Calculated properties

An F atom (in C2H6FSi; bonded to Si, and to Mo of the surface) of reacted SiMe3F (split into C2H6FSi (on Mo) and CH3 (on Mo)) on clean Mo(110) (θ = 0.89 nm⁻²) was studied in r2SCAN on r2SCAN+rVV10 geometries (remark: other products may be lower), where its Bader charge of F (ground state) equals -0.88 e, its Bader charge of F (with the core hole, counting its charge) equals -0.12 e and its adsorbate's gain of Bader electrons with the core hole (which overstates the charge transfer) equals 0.56.
An F atom (bonded to C; F-C 1.37 Å; one of 3 alike) of intact adsorbed hexafluoroacetylacetone (enol) on clean MgO(100) slab (θ = 0.71 nm⁻²) was studied in r2SCAN on r2SCAN+rVV10 geometries (remark: at best metastable, as a reacted form is lower; a bond of the surface opens), where its Bader charge of F (ground state) equals -0.68 e, its Bader charge of F (with the core hole, counting its charge) equals 0.04 e, its adsorbate's gain of Bader electrons with the core hole (which overstates the charge transfer) equals 0.10 and its range of the initial-state F 1s shifts over the like atoms (highest less lowest) equals 0.16 eV.
A F_{N}-In_{Ga} pair in wurtzite gallium mononitride (charge +2, atom: F with 3 Ga at 2.17 to 2.26 Å and 1 In at 2.27 Å, part of the defect) was studied in DFT-r2SCAN, where its Bader charge of F (ground state) equals -0.82 e.
An F atom (bonded to Al of the surface) of reacted CF2 (split into CF (on Al and O) and F (on Al)) on clean a-Al₂O₃ slab (θ = 0.90 nm⁻²) was studied in r2SCAN on r2SCAN+rVV10 geometries (remark: one small patch, and a learned potential made the glass; other products may be lower), where its Bader charge of F (ground state) equals -0.85 e, its Bader charge of F (with the core hole, counting its charge) equals 0.01 e and its adsorbate's gain of Bader electrons with the core hole (which overstates the charge transfer) equals 0.15.
Within DFT-r2SCAN, one fluorine atom introduced into the amorphous W₄N structure (one structural model, bottleneck (highest saddle) of the easiest percolating pathway, distances to W: 2.05, 2.07, 2.50 Å) (remark: a learned potential made the glass) is found to have a Bader charge of F of -0.81 e, a rough partial volume of F of 14.1 Å³ and a largest displacement of a host atom (one of W) of 0.92 Å.
An F atom (bonded to Al of the surface; one of 2 alike) of reacted NF3 (split into N (on Al) and 3 × F (on Al)) on clean Al(111) (θ = 0.91 nm⁻²) was studied in r2SCAN on r2SCAN+rVV10 geometries (remark: other products may be lower), where its Bader charge of F (ground state) equals -0.86 e, its Bader charge of F (with the core hole, counting its charge) equals -0.05 e, its adsorbate's gain of Bader electrons with the core hole (which overstates the charge transfer) equals 0.26 and its range of the initial-state F 1s shifts over the like atoms (highest less lowest) equals 0.19 eV.
Within r2SCAN on r2SCAN+rVV10 geometries, an F atom (in C5HF6O2; bonded to C; one of 6 alike) of reacted hexafluoroacetylacetone (enol) (split into C5HF6O2 (on Zn) and H (on O)) on wurtzite ZnO(10-10) hydroxylated to 3.0 terminal and 3.0 bridging OH plus 3.0 adsorbed H₂O per nm² (θ = 0.75 nm⁻²) (remark: other products may be lower) is found to have a Bader charge of F (ground state) of -0.66 e, a Bader charge of F (with the core hole, counting its charge) of 0.07 e, an adsorbate's gain of Bader electrons with the core hole (which overstates the charge transfer) of 0.08 and a range of the initial-state F 1s shifts over the like atoms (highest less lowest) of 0.10 eV.
A surface F atom (bonded to 2 Hf; 3.3 Å below the adsorbate-free surface's top heavy atom) beside adsorbed atomic O on fluorinated (-111) facet of m-HfO₂ (θ_F = 18.3 nm⁻²) (θ = 0.76 nm⁻²) was studied in r2SCAN on r2SCAN+rVV10 geometries (remark: the surface is metastable, as it has a lower form; a bond of the surface opens), where its Bader charge of F (ground state) equals -0.76 e and its Bader charge of F (with the core hole, counting its charge) equals -0.03 e.
An F atom (bonded to 3 Co of the surface; one of 2 alike) of reacted SF4 (split into F2S (on Co) and 2 × F (on Co)) on clean Co(0001) (θ = 1.19 nm⁻²) was studied in r2SCAN on r2SCAN+rVV10 geometries (remark: other products may be lower), where its Bader charge of F (ground state) equals -0.69 e, its Bader charge of F (with the core hole, counting its charge) equals -0.06 e and its adsorbate's gain of Bader electrons with the core hole (which overstates the charge transfer) equals 0.40.
An F atom (bonded to W; one of 6 alike) of intact adsorbed WF6 on β-Si₃N₄ (10-10) facet functionalized with NH₂ at 4.5/nm² and NH at 4.5/nm² (θ = 0.76 nm⁻²) was studied in r2SCAN on r2SCAN+rVV10 geometries (remark: a bond of the surface opens; less sure, as electrons probably drifted into a level that the hole pulls down), where its Bader charge of F (with the core hole, counting its charge) equals 0.04 e and its adsorbate's gain of Bader electrons with the core hole (which overstates the charge transfer) equals 0.30.
An F atom (in F4W; bonded to W, and to W of the surface; F-W 1.99 Å, F-surface W 2.12 Å) of the adsorbed product of the step WF5* → WF4* + F* (earlier: WF6 dissociates at its bond to F) on clean W(110) (θ = 0.88 nm⁻²) was studied in r2SCAN on r2SCAN+rVV10 geometries (remark: the product may have lower forms), where its Bader charge of F (ground state) equals -0.69 e, its Bader charge of F (with the core hole, counting its charge) equals -0.05 e and its adsorbate's gain of Bader electrons with the core hole (which overstates the charge transfer) equals 0.63.
Within DFT-r2SCAN, a F_{O}-Y_{La} pair in hexagonal lanthanum sesquioxide (charge +1, on the O site with 6 La at 2.73 Å, atom: F with 5 La at 2.76 to 2.85 Å, 1 Y at 2.86 Å and 6 O at 3.01 to 3.12 Å, part of the defect) is found to have a Bader charge of F (ground state) of -0.86 e.
Within DFT-r2SCAN, fluorine interstitial migration in ZrSi₂ (zirconium disilicide) (space group Cmcm) (rate-limiting transition state for 3D diffusion, F with 2 Si and 2 Zr neighbors) is found to have a Bader charge of F of -0.99 e and a Bader volume of F of 8.8 Å³.